DFT results

zirconium titanate(010) [#11], thickness t = 7.7 Å by DFT-r2SCAN => surface energy 0.6 J/m²
Ge2Sc2SeTe4 [Cm] by DFT-PBEsol => computed band gap 0.5 eV
BaAlBO3F2 [P-62c], neutral Ba vacancy, 48-atom cell by DFT-PBEsol => net spin moment of the cell 2 μB, largest spin moment on one atom 0.105 μB
Mg2Sn5GeO8 [Pm] by WC (remark: doubtful: the cell and its end members may not have kept one structure) => energy of mixing from MgSn3O4 and MgGe3O4 in the P21/m structure 4.152 meV/atom